Simulation summary

BaMgHg2Al2 (P-3m1) (on the lattice of BaMgAu2Al2) was studied in PET-MAD-S 1.6 (machine-learned potential), where its lowest zone-centre optic mode frequency (negative when imaginary) equals 48.43 cm⁻¹. Within DD-r²SCANH, tetragonal Al4CN2O (I-42m, No. 121) (external pressure of 6 GPa) is found to have a theoretical Eg (direct) of 4.340 eV. Within PET-OMat-S (machine-learned potential), trigonal magnesium mercury zinc selenide (MgHgZn2Se4) (P3m1, No. 156) is found to have a lowest zone-centre optic mode frequency (negative when imaginary) of 24.83 cm⁻¹, an average κL at 300 K of 2.367 W/(m·K), an in-plane (⊥ c) lattice thermal conductivity at 300 K of 2.950 W/(m·K), a κph ∥ c at 300 K of 1.201 W/(m·K) and an average lattice thermal conductivity of the isotopically pure crystal at 300 K of 2.435 W/(m·K). Y3As2Bi (P-3m1) (-0.8% biaxial strain in the (0001) plane) was studied in PBEsol (remark: without LO-TO splitting), where its highest-frequency Γ mode without LO–TO splitting equals 202 cm⁻¹.